First-principles data

[r2SCAN meta-GGA] Ni₂HfSi₂ (space group I4/mmm, tetragonal), at 10 GPa: unit-cell parameter a = 3.656 Å, c = 9.520 Å, density = 9.191 g/cm3, avg. NN distance rNN = 2.336 Å, shortest center-to-vertex distance in the Hf coordination polyhedron = 2.821 Å, longest Hf–neighbour distance in the first coordination sphere = 3.001 Å